1. dimagnesium carbide (Mg2C) (Fm-3m, no. 225), ε_biax = +2.25% in the (110) plane: B3LYP calculated minimum direct band gap 2.525 eV
2. Pb2Zn2SSe3 (Pm), on the lattice of Pb2Cd2SSe3: PBEsol calculated minimum direct band gap 0.442 eV
3. Cu2Ga3 (P-3m1), +2.25% uniaxial strain along [0001]: PET-OMAD-S (machine-learned potential) volume per atom 15.0 Å3/atom
4. WTi3Zr2C6 (P4/mmm, no. 123): r2SCAN enthalpy of formation -0.80 eV per atom
5. BiZn2Ba2SbF2 (P4mm, no. 99): HSE06 enthalpy of formation -1.90 eV per atom
6. Al2Te3Se2 (Cm): r2SCAN maximum phonon frequency at Γ (simulation cell) 378.0 cm-1, ΔE_mix vs. I4/m Al2Se5 and I4/m Al2Te5 73.79 meV atom⁻¹
7. ordered ZnS0.75Se0.25 (Pmm2, no. 25): HSE06 calculated minimum direct band gap 2.879 eV
8. SrSn2 (P-3m1): PBEsol (remark: without LO-TO splitting) highest-frequency Γ mode without LO–TO splitting 158 cm-1
9. VCa2O3 (Immm, no. 71), uniaxially strained by +1.6% along [010]: BLYP magnetic moment per atom 0.00 Bohr magnetons per atom
10. HfZnN2 (I-42d, no. 122): PBEsol (remark: without LO-TO splitting) highest-frequency Γ mode without LO–TO splitting 739 cm-1
11. Ru2Ni2CaBaGe4 (C222, no. 21): BEEF-vdW calculated VBM–CBM gap 0.00 eV
12. Sn2Zn2Se3Te (Cm, no. 8): MACE-MPA-0 (machine-learned potential) volume per atom 30.3 Å3/atom
13. Hf3Ba4O10 (I4/mmm, no. 139), +0.75% [100]/[001] shear strain: PBEsol E(ε) − E(0) 0.165 meV atom⁻¹, tangential stress 0.465 GPa
14. TiLaP2 (R-3m, no. 166): HSE06 (remark: doubtful: it includes the strain energy of another functional's geometry) enthalpy of formation -1.40 eV per atom
15. manganese diphosphide (MnP2) (P6/mmm, no. 191): r2SCAN+rVV10 (remark: not the ground state) magnetic moment per atom 0.00 Bohr magnetons per atom
16. Rb2PoBr6 (I4/m, no. 87): HSE06 cell length a 7.781 Å, unit-cell parameter c 11.46 Å, crystal density 4.114 g cm⁻³, average nearest-neighbor distance 2.954 Å
17. CSi7 (R3, no. 146): GFN1-xTB (tight binding) (remark: doubtful: the cells may differ in a second way, such as a distortion that only some of them made, so their differences needn't come from the stated change) volume per atom 17.3 Å3/atom
18. zincblende zinc oxide, uniaxially strained by -2.4% along [110]: CHGNet 0.3.0 (machine-learned potential) lowest zone-center optical phonon frequency (negative if imaginary) 329.6 cm-1
19. ordered Al0.5Ga0.5P (Pmn21, no. 31): r2SCAN volume per atom 20.4 Å3/atom
20. Ag3Al5 (Pmm2): HSE06 (remark: doubtful: it includes the strain energy of another functional's geometry) enthalpy of formation 0.00 eV per atom
21. Pd2SrBaP2 (P-3m1, no. 164): r2SCAN ρ(300 K) 28.4 μΩ·cm
22. ZrSc2SrO6 (P-3m1, no. 164): LDA enthalpy of formation -3.63 eV per atom
23. WMoY2O8 (C2, no. 5): OFR2 (remark: doubtful: it includes the strain energy of another functional's geometry) ΔE_mix vs. C2/c YWO4 and C2/c YMoO4 -15.22 meV atom⁻¹
24. PtSeBr2 (P21/m), on the lattice of PtTeBr2: r2SCAN+rVV10 calculated VBM–CBM gap 1.27 eV